[HSE06 on r2SCAN geometries] amorphous In-Zn oxide (In:Zn = 1:1), In atom (bonded to 6 O; 2.30 Å from the defect) at an O vacancy holding one H (charge +1; as H on metal; the missing O was bonded to 3 In and 1 Zn; nearest metals In at 2.0 Å, In at 2.3 Å, In at 2.5 Å, Zn at 2.6 Å and Zn at 2.6 Å) (remark: such values missed their lab check, which had only other elements; a learned potential made the glass; the sign means little, as η is near 1): quadrupole coupling C_Q of ¹¹⁵In = 159 MHz